Computed values

We ran DFT (PBEsol) on the band of the bend of OH bonded to Ga and In (one mode per cell) at the reacting site before the step O-H* + TiCl4 → O-TiCl3* + HCl on amorphous InGaZnO4 surface model (OH coverage = 6.9 nm⁻²) (A_cell = 1.2 nm²) (remark: such values missed their lab check in r2SCAN+rVV10; one small patch, and a learned potential made the glass) and found that its harmonic wavenumber is 922 cm-1. We ran RPBE//rev-vdW-DF2 on Mo((CH3)3CN)2(N(CH3)2)2 adsorbed on Si-terminated tetragonal MoSi2(112) precovered with 2.4 N(CH3)2 per nm² (lateral cell area: 1.65 nm²) (remark: the same calculation in rev-vdW-DF2 missed its lab check on clean surfaces) and found that its adsorption energy (negative if bound) is 1.95 eV. When an O atom (bonded to 3 Hf at 2.01 to 2.16 Å; 2.7 Å from the defect's centre; 4.1 Å into the monoclinic HfO2(010) from the electrode's outer plane) at H on O's site (2.0 Å into the monoclinic HfO2(010) from the electrode's outer plane) in a stack of stack of HfO2 (monoclinic, (010) orientation) between TiN(001) electrodes with its oxygen content raised by 3.7 atoms/nm² is calculated with r2SCAN meta-GGA (remark: one small model of the interface), the Bader charge of O (ground state) is -1.33 e and the gain of electrons on the atom with a core hole (in the bands within about 1 eV of the Fermi level) is 0.00. We ran DFT-LDA on a bilayer of GaSe-type GaInTe2 (Te-In-Ga-Te from the bottom) on GaSe-type GaInTe2 (Te-Ga-In-Te from the bottom) in AbbA AbbA stacking (stacking order: bottom → top, anions: uppercase) (remark: not checked against measurements) and found that its energy relative to AbbA BccB stacking is 88.85 meV per unit cell and its interlayer spacing between the facing atomic planes is 4.051 Å. When near-interface H interstitial in SiO2/Si(111) (bonded to 2 Si (charge +1) or 1 Si (charge -1), 0.8 Å into Si from interface 1) is calculated with TASK (remark: one site in one model; its depth differs with its charge; the same calculation in HSE06 missed its lab check), the effective correlation energy U (charge 0) is -0.12 eV. When one Kr atom in TiSi2O6 (amorphous) (at one cell's bottleneck, in a ring of 4 Ti, 4 Si and 8 O atoms, centred 1.81 Å from the nearest atom of the undisturbed glass, closest contact Kr to O 2.78 Å, at the transition state) is calculated with r2SCAN+rVV10 (remark: a learned potential made the glass; bonds of the glass change), the harmonic wavenumber of the guest with the glass held still (highest mode) is 180 cm-1 and the harmonic wavenumber of the guest with the glass held still (2nd highest mode) is 110 cm-1. When PH3 on unpassivated TaC(100) (non-dissociative adsorption, θ = 0.78 nm⁻²) is calculated with rev-vdW-DF2 (remark: the same calculation in r2SCAN+rVV10 missed its lab check), the adsorption energy (negative if bound) is -0.96 eV. When the NH3-aided aqueous reaction of water with the SiO2 model cluster Si(OH)F2-OSi(OH)3 that breaks the Si–O bond (3 additional explicit water molecules, 1 M etchant, associative mechanism) is calculated with ωB97M-V/SMD//B3LYP-D4 (remark: this method missed its lab check), the gas-phase electronic part of the Gibbs energy barrier at 25 °C is 58.9 kJ/mol, the continuum solvation part of the Gibbs energy barrier at 25 °C is 7.0 kJ/mol, the zero-point part of the Gibbs energy barrier at 25 °C is -7.3 kJ/mol, the thermal enthalpy part of the Gibbs energy barrier at 25 °C is -0.2 kJ/mol and the entropic (-TΔS) part of the Gibbs energy barrier at 25 °C is -1.7 kJ/mol. We ran DD-PBE0 on HSE06 geometries on Os at the Ga position (Os_{Ga}) in wurtzite GaN (charge +3, spin 1, about C3v symmetry, nucleus: N with 1 Os at 1.86 Å and 3 Ga at 2.07 to 2.09 Å, 1.86 Å from the atom with the most spin, mean of 3 alike) and found that its isotropic ¹⁴N hyperfine coupling a is 0.26 MHz, its axial ¹⁴N hyperfine coupling b (A∥ = a + 2b) is -2.08 MHz, its quadrupole coupling eQVzz/h of ¹⁴N is 1.08 MHz and its net spin on the atom (in its Voronoi cell) is 0.132 electrons. When a single Au adatom on bare rutile TiO2(110) is calculated with r2SCAN+rVV10 (remark: this method missed its lab check on metal adatoms; depends on the slab's thickness), the adsorption energy from the free atom (negative if bound) is -1.037 eV. When the reaction CuH* + H* → Cu* + H2* on Al/Cu-terminated θ-CuAl2(101) is calculated with rev-vdW-DF2 (remark: the saddle is only one stage's, and another may be higher; DFT didn't follow the whole path), the Cu-H distance in the transition state (breaking bond) is 1.53 Å, the H-H distance in the transition state (forming bond) is 1.42 Å, the magnitude of the transition state's imaginary frequency (rigid slab) is 972 cm-1, the net Bader charge on the adsorbate in the transition state is -1.25 e and the zero-point correction to the forward barrier is -0.07 eV. When an O atom (bonded to 1 In and 3 Ga at 1.90 to 2.56 Å) in amorphous multicomponent oxide with In, Ga and Zn cations in a mole ratio of 2:3:1 (pristine, quenched model 5) is calculated with r2SCAN meta-GGA (remark: such values missed their lab check; a learned potential made the glass; the sign means little, as η is near 1), the quadrupole coupling C_Q of ¹⁷O is 1.99 MHz and the field-gradient asymmetry η is 0.90. We ran optB88-vdW//rev-vdW-DF2 on the reaction Ru(dmbd)(CO)3* → Ru(CH3C(CH2)C(CH2)CH2)(CO)3* + H* on Ru(10-15) precovered with 11.8 H per nm² (1.69 nm² cell, dmbd: 2,3-dimethylbutadiene) (remark: the same calculation in rev-vdW-DF2 missed its lab check on clean surfaces' barriers) and found that its energy of the transition state relative to the gas-phase reactant is -0.75 eV. When a freestanding 0.57-nm-thick (001)-oriented thin film of P1 Ta1 (#109) (non-symmetric slab, 4 layers of atoms, tantalum-terminated upper face decorated with ordered chlorine adatoms (9 nm⁻²), at 300 K, current parallel to the more resistive <100> axis in the film plane) is calculated with r2SCAN meta-GGA (remark: not checked against measurements), the ballistic conductance per width is 2.75 G₀/nm, the ballistic conductance per cross-sectional area is 0.373 ×10¹⁵ S/m², the ratio to the bulk's ballistic conductance per area is 7.31 and the ratio to the bulk's conductivity (at the same constant relaxation time) is 3.88. When Sn at the C position (Sn_{C}) in 3C-SiC (#216) (q = +3, 3 unpaired spins, without phonon-carrier scattering) is calculated with r2SCAN + T-matrix and Boltzmann transport (remark: this method missed its lab check on dopants that give free carriers; the defect's scattering is probably a little low; leaves out scattering by the defect's spin or reorientation; may not be converged in the phonon mesh; rough, as it's largely extrapolated to long waves), the lattice thermal conductivity at 300 K (1e21 defects/cm³) is 52.4 W/(m K). We ran HSE06 at r2SCAN's lattice on the vacancy-H pair (Vac_{Te}–H_{i}) in cubic CdTe (charge -1, C2v symmetry, local vibrational mode: the 2nd highest of 3, a bend or wag of H across its bonds to Cd and Cd) (remark: the cell may be too small) and found that its harmonic wavenumber (64-site cell, one k-point) is 559 cm-1. We ran r2SCAN on HSE06 geometries on the F-Zn pair (F_{O}–Zn_{Al}) in alpha-Al2O3 (charge +1, spin 1/2, about C1 symmetry, nucleus: O with 3 Al at 1.84 to 1.95 Å and 1 Zn at 1.91 Å, 2.78 Å from the atom with the most spin) (remark: in a test radical the isotropic part was over 25% off the all-electron value) and found that its isotropic ¹⁷O hyperfine coupling a is -8.02 MHz and its axial ¹⁷O hyperfine coupling b (A∥ = a + 2b) is -7.79 MHz. When the elementary step HCOOH* → HCOO* + H* on Br-covered Mo(321) with 6.3 preadsorbed Br atoms per nm² (lateral cell area: 1.11 nm²) is calculated with harmonic transition-state theory on r2SCAN+rVV10//rev-vdW-DF2 (remark: the same calculation in rev-vdW-DF2 missed its lab check on clean surfaces' barriers; any barrier to entering the layer is left out), the log10 of the reaction probability per collision from the gas (300 °C, if the layer doesn't block it) is 0.0. We ran r2SCAN ΔSCF on an In atom (neighbours O at 2.07, 2.07, 2.08, 2.13 and 2.23 Å; nearest metal Zn at 3.25 Å; 2.8 Å from the defect) at interstitial H (charge +1; as a hydroxyl; nearest metals Zn at 2.3 Å, In at 2.6 Å, In at 2.7 Å, In at 2.8 Å and In at 3.0 Å) in amorphous In-Zn oxide (In:Zn = 2:1) (remark: not checked against measurements; a learned potential made the glass; without the cell's charged background, about 0.2 eV higher per unit of positive charge) and found that its core-level In 3d binding-energy shift (relative to its element's mean in the defect-free film) is -0.10 eV. We ran r2SCAN with a full core hole on an O atom (neighbours Ga at 1.92 Å (which has 4 O), Ga at 1.94 Å (4 O), Ga at 2.02 Å (4 O), Zn at 2.05 Å (4 O); 3.96 Å from the defect) at an O vacancy (charge +2; the missing O was bonded to 2 Ga and 1 Zn; nearest metals Ga at 2.0 Å, Ga at 2.1 Å, Zn at 2.5 Å, Ga at 3.3 Å and Ga at 3.4 Å) in amorphous GaZnO_x (Ga/Zn = 1/1) (broadened by 1 eV, energy scale aligned to the experimental peak of ZnO) (remark: such values missed their lab check; a learned potential made the glass) and found that its onset of the O K-edge absorption (where the cross-section reaches 0.25 Mb) is 533.20 eV, its centroid of the O K-edge absorption (over 528 to 548 eV) is 538.78 eV, its peak energy of the O K-edge absorption (1st of 2 peaks) is 535.5 eV and its peak energy of the O K-edge absorption (2nd of 2 peaks) is 538.1 eV. We ran DFT (PBEsol) on the band of the torsion of SH bonded to Zn (mixed with the torsion of SH2 bonded to Zn; one mode per cell) at the reacting site before the step S-H* + HfCl4 → S-HfCl3* + HCl on zinc-blende ZnS(110), with one H2S for each top Zn, a third of them split into SH and H (1.2 nm² cell) (remark: not checked against measurements; less sure, as it couples to atoms that were held) and found that its infrared intensity (per cell, field normal to the surface) is 0.3 km/mol. We ran ωB97M-V/SMD//B3LYP-D4 on the third transition state in the aqueous cleavage of the Si-O bond of Si(OH)3-OHf(OH)3 (a cluster model of a silicate of Hf) by F⁻ (3 further explicit waters, etchant at 1 mol/L, associative path; at this point: Si-O breaks) and found that its Si-O Wiberg bond order (bond to the leaving group) is 0.24, its intrinsic atomic orbital charge on the central Si is 1.92 e and its intrinsic atomic orbital charge on the leaving O is -0.84 e. When the reaction (CH3)2NNH2* → N(CH3)2* + NH2* on Rh(111) precovered with 3.0 PF3 per nm² (1.01 nm² cell) is calculated with harmonic transition-state theory on RPBE//rev-vdW-DF2 (remark: the layer rearranges into a higher form than its reference, and a lower one may exist; may be too fast, as any rise to the separated fragments isn't counted), the log10 of the forward rate constant in s⁻¹ (200 °C) is 6.6, the log10 of the forward rate constant in s⁻¹ (300 °C) is 7.9 and the log10 of the forward rate constant in s⁻¹ (400 °C) is 8.9. We ran TASK on r2SCAN geometries on Be-doped AlP (F-43m, 3.8×10²⁰ cm⁻³, 1.56% of Al sites substituted) (without spin-orbit coupling, periodic arrangement of neutral dopant atoms, undoped bulk r2SCAN cell dimensions) (remark: the same calculation in HSE06 missed its lab check) and found that its optical effective mass (undoped host with as many holes in rigid bands) is 0.618 m_e and its unscreened plasma energy (undoped host with as many holes in rigid bands) is 0.921 eV. When the water-solvated [Ge(C2O4)(H2O)] complex (distorted trigonal pyramidal, singlet, ligand bound by 2 carboxyl O; ligand, in any protonation state: oxalate) is calculated with B3LYP-D4/C-PCM with no outer waters, the bond length from Ge to the ligand's carboxyl O is 1.961 Å and the bond length from Ge to water is 2.108 Å. When the P-O bond-breaking step in PSG wet etching by aqueous HF (cluster model PO(OH)2-OPO(OH)2) (3 additional explicit water molecules, 1 M etchant, associative pathway, not the lowest path found) is calculated with LC-ωPBE-D3(BJ)/SMD//B3LYP-D4 (remark: this method missed its lab check; rough, as a constrained structure stands in for a saddle), the Gibbs energy barrier at 25 °C (largest rise from the reactants or any minimum reached first) is 92.8 kJ/mol. We ran HSE06 hybrid DFT on an O atom (bonded to 1 Ga at 1.81 Å, 1 Zn at 1.91 Å and 1 In at 2.21 Å; 5.6 Å from the defect's centre; 1.7 Å into the amorphous InGaZnO4 from the interface) at an O vacancy with added 2 H (charge +4; 1.9 Å into the amorphous InGaZnO4 from the interface) in a stack of a-Al2O3 on a-InGaZnO4 (remark: one small model of the interface; includes a wider rearrangement of the stack; atoms move off their sites; the passivant doesn't stay bonded at the defect) and found that its intrinsic-atomic-orbital (IAO) charge of O (ground state) is -0.95 e. We ran r2SCAN meta-GGA on an O atom (bonded to 3 Ga; 2.45 Å from the defect) at an O vacancy holding one H (charge +1; as H on metal; the missing O was bonded to 3 Ga; nearest metals Ga at 2.0 Å, Ga at 2.0 Å, Ga at 2.2 Å, Ga at 3.1 Å and Ga at 3.3 Å) in a-Ga2O3 (remark: such values missed their lab check; a learned potential made the glass) and found that its quadrupole coupling C_Q of ¹⁷O is 6.04 MHz and its field-gradient asymmetry η is 0.20. We ran r2SCAN ΔSCF on r2SCAN+rVV10 geometries on a surface Zn atom (bonded to 3 O, and to Cl of the adsorbate; 1.5 Å below the adsorbate-free surface's top heavy atom) beside intact adsorbed SiH2Cl2 on hydroxylated w-ZnO(0001) with a bridging OH coverage of 5.6 nm⁻² (surface coverage 0.92 nm⁻²) (remark: its lab check passed, but had no case like this; the slab has an unscreened polarization field; the slab's own field lowers the top's lines by roughly 0.2 eV against the substrate's; its calibration, in a metal, may not carry over; at best metastable, as a reacted form is lower; a bond of the surface opens) and found that its core-level Zn 2p3/2 binding energy (from the vacuum level of the adsorbate-free surface, calibrated to one measured line) is 1024.52 eV. When solute Hf atoms in Co1 Si2 (#225) (chemical-potential range limited by precipitation of the pure elements or by vacancies forming spontaneously, without other compounds as competing phases) is calculated with optB86b-vdW on r2SCAN geometries (remark: the same calculation in r2SCAN missed its lab check; this route is in doubt), the equilibrium activation energy of diffusion by Co vacancies, from its most stable site (Co-rich) is 6.86 eV and the equilibrium activation energy of diffusion by Co vacancies, from its most stable site (Si-rich) is 3.51 eV. We ran HSE06 hybrid DFT on V_O with added N near the a-HfO2/a-InGa3Zn2O8 interface (within non-crystalline HfO2, 2.0 Å from interface no. 1) (remark: one site in one model; includes a wider rearrangement of the stack; a lower state of another sort isn't counted; a lower structure may be missing; the defect moves or rebonds away from this site; not checked against measurements) and found that its passivation reaction energy (negative if exothermic) exchanging atoms with N2 molecules (Fermi level at mid-gap of amorphous InGa3Zn2O8) is -0.45 eV and its passivation reaction energy (negative if exothermic) from NH3, releasing 3/2 H2 (Fermi level at mid-gap of amorphous InGa3Zn2O8) is 0.67 eV. When gaseous GaH(NMe2)2 (name: bis(dimethylamido)hydridogallium) is calculated with binary-encounter-Bethe (BEB) theory on Hartree-Fock orbitals with an ωB97M-V threshold (remark: this method missed its lab check), the peak total electron-impact ionization cross section is 18.7 Å².